Computed values

Task: estimate the SCAN+rVV10 result for Ru5 Si4 Ta1 (#123) (2 GPa).
Answer: DOS near EF (about ±0.2 eV) 0.329 states/eV per atom

Task: estimate the SevenNet-l3i5 (machine-learned potential) result for O9 Sn1 Sr3 Ti2 (#164) (remark: without LO-TO splitting).
Answer: ω_max(Γ) 807 cm-1

Q: What does r²SCAN give for In3 La1 Pt1 (#107) (-1% (001) biaxial strain)?
A: The perpendicular strain ε⊥ along the (001) normal is 2.182 %.

Task: estimate the WC result for As2 Cr1 (#187).
Answer: bulk elastic modulus 110 GPa

Task: estimate the SOGGA result for TiNbP2 (P-3m1) (on the lattice of TiWP2).
Answer: wavenumber of the lowest-lying optical phonon at the Brillouin zone centre (negative if imaginary) 230.8 cm-1

Q: What does r²SCAN give for Al3 Li4 (#71)?
A: The mean atomic volume is 16 A^3/atom.

Q: What does PET-OMat-S+D3(BJ) (machine-learned potential) give for Al3 As2 P1 (#119) (+1.6% (110) biaxial strain)?
A: The strain energy is 3.773 meV atom⁻¹ and the avg. in-plane stress (+ = tension) is 1.722 GPa.

Task: estimate the r²SCAN result for F5 Ga1 Na2 (#123) (remark: without LO-TO splitting).
Answer: ω_max(Γ) 653 cm-1

Task: estimate the GGA-PBEsol result for Ca1 N1 Tl1 (#129).
Answer: elastic stiffness c33 111.2 GPa, elastic stiffness c44 43.62 GPa, Hill-averaged Poisson ratio 0.261, aggregate compressional wave velocity VP 3.905 km/s, transverse wave speed cT in a polycrystalline solid 2.220 km/s and Debye temperature from elastic wave velocities 276.4 K

Q: What does HSE give for Ba3As2O8 (R-3m)?
A: The calculated electronic band gap is 6.3 eV.

Task: estimate the r²SCAN result for La1 Te4 Tl2 Y1 (#10).
Answer: direction-averaged hole mass mh (harmonic mean) 0.258 m₀ and largest normal-mode wavenumber at the simulation cell's Brillouin-zone center 156.6 cm-1

Q: What does DFT-LDA give for As1 Ca1 Mg2 Sb1 (#156)?
A: The mean atomic volume is 24 A^3/atom.